Simulation summary

At the rSCAN level, ordered Sc0.6In0.4N (Immm) shows a directional harmonic mean hole mass ⟨1/mh*⟩⁻¹ of 0.553 m_e.